First-principles data

We ran mBEEF on C3H6N10O3 (space group P1, No. 1) (at 4 GPa) and found that its hole conductivity effective mass (directional harmonic mean) is 1.892 m_0.
When Pt3Mn4 (space group R3, No. 146) is calculated with DFT (r2SCAN) (remark: not the ground state), the bulk modulus is 140 GPa.
When r-BN (space group R3m) (at 6 GPa) is calculated with DFT (LDA) (remark: doubtful), the hole conductivity effective mass (directional harmonic mean) is 0.864 m_0.
When V3WCo2Ge3 (space group Amm2) is calculated with DFT (r2SCAN), the E_form is -0.2 eV per atom.
We ran DFT (r2SCAN) on SbGa3Se4Te2 (space group Cm, No. 8) (under uniaxial strain of +1.6% in the [100] direction, other dimensions fixed) (remark: doubtful) and found that its hole conductivity effective mass (directional harmonic mean) is 0.862 m_0.
When Sr2LuSbO6 (space group C2/m, No. 12) is calculated with DFT (PBEsol), the calculated electronic band gap is 3.4 eV.
We ran DFT (LDA) on Ca2HfBiO6 (space group C2/m) and found that its DOS within ~0.2 eV of E_F is 0.295 states/eV per atom.
When AsNO (space group I212121) is calculated with hybrid DFT (HSE06), the calculated minimum direct band gap is 4.700 eV, the hole conductivity effective mass (directional harmonic mean) is 2.278 m_0, the Voigt–Reuss–Hill shear modulus is 31.98 GPa, the polycrystalline Young's modulus (Hill) is 77.70 GPa, the Poisson's ratio from the Hill-averaged bulk and shear moduli is 0.215 and the isotropic aggregate V_P is 4.778 km/s.
When K2TaCl6 (space group Fm-3m) is calculated with DFT (PBEsol), the DOS within ~0.2 eV of E_F is 0.887 states/eV per atom.
When Au7AgPdSn3 (space group Imm2, No. 44) is calculated with PET-OMat-S (machine-learned potential) (remark: without LO-TO splitting), the ω_max(Γ) is 133 cm⁻¹.
When Ca4NiSe5 (space group R-3m, No. 166) is calculated with MACE-MPA-0 (machine-learned potential) (remark: without LO-TO splitting), the ω_max(Γ) is 257 cm⁻¹.
When ordered Cd0.2Zn0.8S0.4Se0.6 (space group R3m, No. 160) ((0001) biaxial strain, ε_∥ = +2.4%, ε_⊥ = 0) is calculated with optPBE-vdW, the conduction-band effective mass is 0.10 m_0.